| Compound | Space group | System | Method | Result |
|---|---|---|---|---|
| Ni5 Se2 Sn1 | I4/mmm | - | r2SCAN | mean density of states in a window of roughly ±0.2 eV centred on E_F 0.584 states/eV per atom |
| Ni5 Sc4 Zr1(110) surface | P4/mmm | 8.8 Å film | r2SCAN | work function Φ 3.53 eV |